Formula  Symmetry  Theory  Calculated DD-RSH-CAM band gap [eV]
In2Sr3O6  I4/mmm, no. 139  DD-RSH-CAM  3.46